DFT results

Crystal	System	Theory	Substitution energy [eV]
hcp Tl	Sn substitutional, 1 out of 36	PBEsol	-0.01